First-principles data

According to r2SCAN+rVV10//rev-vdW-DF2, the reaction N2H4* → 2 NH2* on Mo(110) precovered with 1.8 CH2CHCHCH2 per nm² (1.12 nm² cell) (remark: the same calculation in rev-vdW-DF2 missed its lab check on clean surfaces' barriers; the layer has a lower arrangement that the search missed; any barrier to entering the layer is left out) has a transition-state energy relative to the gas-phase reactant of -1.15 eV.